Simulation summary

When the S_Zn defect in 6H-ZnS (site 2a at 0 0 0, in the growth that favours it most) is calculated with r²SCAN with HSE06 band edges, the midgap formation energy is 2.35 eV. We ran r2SCAN on Sn2Zr (010) (Fddd, no. 70) (Sn-terminated, with Zr beneath) and found that its isotropic surface stress f (tensile positive) is 0.7 N/m. We ran r²SCAN+rVV10 on CsOH·3H2O (100) (P2_1/c, no. 14) (terminated by 2 H, with OH beneath, from the bulk band edges) and found that its ionization potential is 5.83 eV. When Au2NiF8 (010) (P2_1/c, no. 14) (F-terminated, with AuF2 (out of AuF3), F (out of AuF3) and Ni beneath, from the bulk band edges) is calculated with HSE06, the ionization potential is 10.27 eV. We ran PBE0 on Ta on Hf's site next to interstitial N in monoclinic HfO2 (P21/c) (remark: Ta_Hf–N_i can rearrange into a lower defect) and found that its (+4/+3) thermodynamic transition level above the valence band edge is 1.52 eV, its (+3/+2) thermodynamic transition level above the valence band edge is 2.18 eV, its (+2/0) thermodynamic transition level above the valence band edge is 2.57 eV and its (-3/-4) thermodynamic transition level above the valence band edge is 6.06 eV. When the Mg_Ga defect in AlGaO3 (Pna2_1, no. 33) (site 4a at 0.18 0.84 0.19) is calculated with r²SCAN with HSE06 band edges (remark: further charges may be stable), the number of singly occupied orbitals in the 0 charge state is 1 and the number of singly occupied orbitals in the -1 charge state is 0.00. When Ir3LaSi7 (11-23) (R-3c, no. 167) (Si-terminated, with La beneath and, on the other side, Si-terminated, with 2 Si beneath) is calculated with r2SCAN, the average surface energy of the two slab faces is 1.42 J/m2 and the average isotropic surface stress (positive = tensile) is 2.4 N/m. We ran r²SCAN with HSE06 band edges on Ba on K's site in K2Zr(BO3)2 (R-3m) and found that its ZPL position for hole capture by a center of charge 0 is 4.41 eV, its lattice relaxation energy for hole capture by the 0 charge state is 0.98 eV, its mean phonon energy ħω for hole capture at q = 0 is 105 meV, its lower bound on the electron–phonon coupling strength (Huang–Rhys S) for hole capture at defect charge 0 is 9.4, its classical barrier for nonradiative hole capture in charge state 0 is 2.97 eV and its PL band maximum ħω_max for radiative capture of a VBM hole in charge state 0 is 3.42 eV. We ran r2SCAN on PaN (Fm-3m) and found that its theoretical band gap is 0.00 eV. When interstitial Li in Li3BN2 (P21/c) (in the growth that favours it most) is calculated with r²SCAN with HSE06 band edges, the midgap formation energy is 0.32 eV. We ran r²SCAN on a learned potential's paths on Zn hopping between interstitial positions in ZnSiO3 ilmenite (ion charge: 2, path: the easiest) (remark: The barrier in all three directions came out 0.06 eV below that of the easiest path, which can't be so. The two calculations each had a search of their own, and differ in their size corrections or in the hops that they took to DFT, so both are that unsure) and found that its migration energy barrier is 1.85 eV. When a pair of Ir_Nb and Nb_Ir antisite defects in L10 IrNb (charge: 0) is calculated with r2SCAN, the energy cost of swapping two nearby atoms is 1.46 eV.